compound	theory	remark	result
Rh(111)/SnO(001)	r2SCAN+rVV10	-	interfacial distance 2.21 Å
I-42m V3S(110) on Fm-3m Ir(111)	r2SCAN+rVV10	-	work of separation 4.66 J m⁻²; closest atomic contact across the interface 2.48 Å; junction contact potential -2.12 eV
Ca4P2O(001) [I4/mmm]/GeAsSe(001) [Pnna]	r2SCAN+rVV10 with HSE06 band edges	-	valence band offset of the film with respect to the substrate 1.01 eV; conduction band offset of the film with respect to the substrate 0.77 eV
In0.625Al0.375As0.0625P0.9375/Zn0.875Mg0.125S0.0625Se0.9375 on In0.1875Al0.8125As(110)	HSE06 with spin–orbit coupling	this method failed a lab check: barrier for electrons	conduction band offset of the second layer with respect to the first layer -0.308 eV